monoclinic W4Se3STe4 in Pm, #6 | HSE06 hybrid DFT (remark: doubtful: it includes the strain energy of another functional's geometry) | mixing enthalpy with respect to R3m WSTe and R3m WSeTe: -0.671 meV/atom
W2SeSTe2 in Pm | DFT-LDA (remark: doubtful: it includes the strain energy of another functional's geometry) | mixing enthalpy with respect to R3m WSTe and R3m WSeTe: -2.851 meV/atom